First-principles data

compound  case  functional  remark  lattice strain parallel to c on releasing the cell constraint [%]  fractional change in lattice spacing normal to c if the supercell were relaxed [%]  ratio of linear lattice strain to dopant concentration, ε/N [Å^3]  calculated band gap change due to dopant-induced lattice strain alone [eV]
InGaZnO4 (R3m) with B on 6.25% of the Ga sites (7.7×10²⁰ cm⁻³)  crystal with Ga and Zn in separate layers, periodic array of neutral dopants, at the undoped r2SCAN lattice, site symmetry m  r2SCAN  not checked against measurements  0.059  -0.473  -3.86  0.025
hydrogen-doped Zn2SnO4 (P4122) (H on 1.56% of O sites, 7.7 × 10²⁰ H atoms per cm³)  periodic array of neutral dopants, site beside 3 Zn and 1 Sn, at the undoped r2SCAN lattice, site symmetry 1  r2SCAN  not checked against measurements  0.287  0.066  1.81  -0.022